- CuAu-ordered GaAlAs2 in P-4m2, Pb on Ga's site, an ordered alloy: r²SCAN with HSE06 band edges (remark: spin-orbit coupling matters here, and is left out; this method missed its lab check) transition level ε(+1/0) measured from the VBM 1.26 eV, transition level ε(+1/0) measured down from the CBM 0.58 eV, transition level ε(0/−1) measured from the VBM 1.65 eV, transition level ε(0/−1) measured down from the CBM 0.20 eV
- monoclinic zirconia in P2₁/c, no. 14, H-C pair (Hᵢ–C_O), charge-state-specific ground-state geometry: r2SCAN (remark: not checked against measurements) transition level ε(+3/+1) measured from the VBM 1.87 eV, d(E_T − E_V)/dp, +3/+1 level -32 meV/GPa, pressure coefficient of E_C − ε(+3/+1) 33 meV/GPa
- hexagonal lanthanum oxide, Sb-on-La substitution: HSE06 (remark: r2SCAN misplaces the host's 4f levels; the host's gap may be too narrow) transition level ε(+2/0) measured from the VBM 2.45 eV, transition level ε(+2/0) measured down from the CBM 2.83 eV
- ordered Hf₀.₅Zr₀.₅O₂ in Cmmm, no. 65, Co-on-Zr substitution: r²SCAN with HSE06 band edges (remark: less sure for a partly filled d or f shell; a charge may not be stable; the host's gap may be too narrow; this method missed its lab check) transition level ε(+2/+1) measured from the VBM 0.70 eV, transition level ε(+2/+1) measured down from the CBM 4.60 eV, transition level ε(+1/0) measured from the VBM 0.72 eV, transition level ε(+1/0) measured down from the CBM 4.58 eV